Simulation summary

Q: What does r2SCAN give for a Ga atom (bonded to 5 O at 1.83 to 2.06 Å) in InGaZnO₄ in a low-density amorphous state at 5.53 g/cm³ (pristine, quenched model 6) (remark: such values missed their lab check; a learned potential made the glass)?
A: The quadrupole coupling C_Q of ⁷¹Ga is -16.5 MHz and the field-gradient asymmetry η is 0.72.